Computed values

## bare W(110) slab, reaction SiH3(NiPr2) → SiH2(NiPr2)* + H* (SiH3(NiPr2) = (diisopropylamino)silane) at a full inhibitor layer of (dimethylamino)trimethylsilane (bound by SiMe3(NMe2) → SiC5H14N* + ½ H2; 2.0 per nm²), 1.48 nm² surface unit cell, gas-phase pressure of 10 Pa
transition-state theory on rev-vdW-DF2//r²SCAN+rVV10 results
remark: not checked against measurements; an unconfirmed saddle; other bonds change too; the inhibitors move aside, over an unknown barrier; with estimated vibrations
log10(k_rev/s⁻¹) at 250 °C: 4.4

## pristine (100) surface of TiN, reaction Ru(EtCp)2 → C14H17Ru* + H* (by C-H scission, on the surface's metal atoms; Ru(EtCp)2 = bis(ethylcyclopentadienyl)ruthenium) at a full inhibitor layer of N,N-dimethylaniline (bound by PhNMe2 → C8H10N* + ½ H2; 2.2 per nm²), 1.78 nm² surface unit cell, gas-phase pressure of 10 Pa
transition-state theory on optB88-vdW//r²SCAN+rVV10 results
remark: not checked against measurements; a higher saddle may lie on the way; with estimated vibrations
log10(k_rev/s⁻¹) at 250 °C: 6.3
log10 of the reaction probability at 250 °C: -25.6

## bare Ru(0001) slab, reaction RuO4 → RuO3* + O* at a full inhibitor layer of ethanethiol (bound by EtSH → C2H5S* + ½ H2; 6.3 per nm²), 1.57 nm² surface unit cell, gas-phase pressure of 10 Pa
transition-state theory on optB88-vdW//r²SCAN+rVV10 results
remark: not checked against measurements; each molecule is taken to wait as the bound ion; from a constrained structure, not a true saddle; the inhibitors move aside, over an unknown barrier; the rate leaves out the wait in a deeper state, so may be far too fast; the top may be a constrained point on the way into the layer; with estimated vibrations
log10(k_rev/s⁻¹) at 250 °C: -6.8
log10 of the reaction probability at 250 °C: -1.3

## a-Al2O3 (7.2 OH/nm²), reaction O-H* + MoCl5 → O-MoCl4* + HCl at a full inhibitor layer of acetic acid (bound by AcOH + OH* → C2H3O2* + H2O; 5.4 per nm²), 1.11 nm² surface unit cell, gas-phase pressure of 10 Pa
transition-state theory on optB88-vdW//r²SCAN+rVV10 results
remark: not checked against measurements; a higher saddle may lie on the way; a product has no bond to the surface, and might desorb; a surface atom is drawn up, over an unknown barrier; an unconfirmed saddle; one patch of a glass that a learned potential made; other bonds change too; the reference layer relaxed to a lower form; the slab has a lower form; with estimated vibrations
log10(k_rev/s⁻¹) at 400 °C: 6.0

## a-SiO2 (4.1 OH/nm²), reaction O-H* + HfCp(NMe2)3 → O-Hf(C5H5)(NMe2)2* + HNMe2 (HfCp(NMe2)3 = (cyclopentadienyl)tris(dimethylamido)hafnium) at a full inhibitor layer of HCOOH (bound by HCOOH + OH* → CHO2* + H2O; 4.1 per nm²), less one molecule per cell,, 1.45 nm² surface unit cell, gas-phase pressure of 10 Pa
transition-state theory on rev-vdW-DF2//r²SCAN+rVV10 results
remark: not checked against measurements; from a constrained structure, not a true saddle; one patch of a glass that a learned potential made; other bonds change too; the slab has a lower form; with estimated vibrations
log10(k_rev/s⁻¹) at 250 °C: 11.4
log10 of the reaction probability at 250 °C: 0.0

## amorphous HfO2 with 6.7 OH per nm², reaction MoCl5 → MoCl4* + Cl*, 1.19 nm² cell, gas at 10 Pa
transition-state theory on ωB97M-V//r²SCAN+rVV10 results
remark: r2SCAN+rVV10 missed its lab check on sticking probabilities; one patch of a glass that a learned potential made; other bonds change too
log10(k_rev/s⁻¹) at 250 °C: 0.7
log10 of the reaction probability at 250 °C: 0.0